Computed values

When TiMo8 in I4/mmm is calculated with DFT (r2SCAN), the Im ε_inter at ħω = 0.5 eV is 61, the Im ε_inter at ħω = 0.75 eV is 45, the Im ε_inter at ħω = 1 eV is 44, the Im ε_inter at ħω = 1.25 eV is 38, the Im ε_inter at ħω = 1.5 eV is 34 and the Im ε_inter at ħω = 2 eV is 27.
We ran r²SCAN+rVV10 on Ba3Zn2As4 in C2/m and found that its Im ε_inter at ħω = 0.5 eV is 0.47, its Im ε_inter at ħω = 0.75 eV is 0.59, its Im ε_inter at ħω = 1 eV is 1.3, its Im ε_inter at ħω = 1.25 eV is 2.0, its Im ε_inter at ħω = 1.5 eV is 2.0 and its Im ε_inter at ħω = 2 eV is 4.7.
When orthorhombic ordered Mg₀.₅Zn₀.₅Pt in No. 65 is calculated with DFT (r2SCAN), the Im ε_inter at ħω = 3 eV is 11 and the Im ε_inter at ħω = 5 eV is 6.1.
We ran DFT (r2SCAN) on BaMg6Ag2 in P4/mmm and found that its Im ε_inter at ħω = 0.5 eV is 71, its Im ε_inter at ħω = 0.75 eV is 56, its Im ε_inter at ħω = 1 eV is 37, its Im ε_inter at ħω = 1.25 eV is 32, its Im ε_inter at ħω = 1.5 eV is 23 and its Im ε_inter at ħω = 2 eV is 13.